Computed values

Calculations on a Ga atom (bonded to 4 O; 3.43 Å from the defect) at interstitial H (charge -1; as a hydroxyl; nearest metals Ga at 2.5 Å, Zn at 2.5 Å, Ga at 2.6 Å, Ga at 2.7 Å and Ga at 2.9 Å) in a-Ga-Zn-O (cation ratio Ga:Zn = 5:1) with r2SCAN (remark: not checked against measurements; a learned potential made the glass; metals trap two of the electrons; without the cell's charged background, about 0.2 eV higher per unit of positive charge; with the core hole its sign may differ) yield a Ga 1s XPS binding energy shift (initial-state approximation) referenced to the mean of all Ga sites in the defect-free film of 0.15 eV and an initial-state ΔBE(Ga 1s) vs. the same atom without the defect of 0.11 eV.

With rev-vdW-DF2, we obtain for the Al-precovered Mo(110) slab (14.3 Al atoms/nm²) with adsorbed Mo(acac)3 (1.75 nm² cell, acac: acetylacetonate) a Bader charge on the adsorbate (net) of 0.10 e, a Δφ on adsorption of -1.05 eV and a wavenumber of the stiffest harmonic adsorbate mode of 3114 cm⁻¹.

With r2SCAN+rVV10 on rescaled rev-vdW-DF2 geometries, we obtain for Si in place of one Ti atom 0.4 Å below the Si/Ti-terminated TiSi(210) surface (axes b < c < a) (remark: the same calculation in rev-vdW-DF2 missed its lab check on pure metals) an energy to replace one titanium atom with silicon using the elemental solids as reservoirs of 2.30 eV and a ΔE_seg (this site minus the equivalent site at 5.1 Å depth) of -2.01 eV.

With PBEsol, we obtain for the band of the Al-N stretch of NH2 bonded to Al (2 modes per cell) at the reacting site after the step N-H* + Hf(NMe2)4 → N-Hf(NMe2)3* + HNMe2 on (NH2 + H)/AlN(10-10) at full coverage (one NH2 atop each surface Al, one H atop each surface N) (0.9 nm² cell) (remark: not checked against measurements; the product may have lower forms; rough, from few k-points) an in-plane infrared intensity I_x + I_y per cell of 8.3 km/mol.

With rev-vdW-DF2, we obtain for an ordered monolayer of the alkyne C10H18 (R-C≡CH → RCC* + ½ H2, R = octyl) on bare Ag(111) surface (5.56 molecules per nm², 2 per cell) (remark: this kind of calculation missed its lab check; such tilts were far too large) an average tail tilt angle from the surface normal of 7.5 °.

With r2SCAN on r2SCAN+rVV10 geometries, we obtain for a T-phase (P42/nmc) Hf0.5Zr0.5O2 (101) film with 6 layers of metal ions and vacuum on both sides (indexed on a 3.6 × 3.6 × 5.2 Å cell, Hf and Zr in alternate planes, bare, doped with 1 Zn for Hf and 1 O vacancy per 45 Å² cell, dopants in the middle layers) (remark: not checked against measurements; the doped film is only metastable; includes a rearrangement of a face) a solution energy, taking up wurtzite ZnO and giving off monoclinic HfO2 of 1.373 eV per Zn and a magnitude of the dopant-induced change in the vacuum potential step across the slab of 0.23 eV.

Calculations on a single Sb adatom on bare TiN(111), ending in Ti with rev-vdW-DF2 (remark: the program warned about an electronic state) yield an adatom–Ti bond length (shortest) at the most stable site of 2.78 Å, an elevation above the unadsorbed surface's outermost atom at the energetically lowest site of 2.18 Å, a Bader charge at the lowest-energy site of -0.94 e and a Hirshfeld spin moment (absolute value) of the adsorbed atom at its global-minimum adsorption site of 0.02 μB.

Calculations on O-site F complexed with a Mg vacancy in cubic magnesium monoxide [Fm-3m] (charge +2, spin 3/2, about C2v symmetry, nucleus: Mg with 6 O at 2.00 to 2.25 Å, 2.25 Å from the atom with the most spin, mean of 2 alike) with DD-PBE0 on HSE06 geometries (remark: HSE06, which gave the structure, may spread the hole too far) yield a ²⁵Mg nuclear quadrupole coupling constant of 6.79 MHz and a net unpaired spin inside the atomic Voronoi polyhedron of 0.008 electrons.